First-principles data

formula  case  functional  remark  isotropic hyperfine coupling a_iso(¹H) [MHz]  ¹H hyperfine coupling tensor principal component (smallest in magnitude) [MHz]  principal hyperfine parameter A_ii of ¹H (second largest in magnitude) [MHz]  ¹H A-tensor principal value (largest by absolute value) [MHz]
glassy InGaZnO4  H atom (neighbours Zn at 1.71 Å (which has 3 O), Zn at 1.76 Å (3 O); nearest O at 2.82 and 2.90 Å) at an O vacancy holding one H (charge 0; as H on metal; the missing O was bonded to 1 Ga and 2 Zn; nearest metals Ga at 1.9 Å, Zn at 1.9 Å, Zn at 2.2 Å, Zn at 3.4 Å and Ga at 3.8 Å)  HSE06 on r²SCAN geometries  not checked against measurements; a learned potential made the glass; it may ionize in a larger cell; this form is never the stable one in HSE06  89  83.0  84.0  100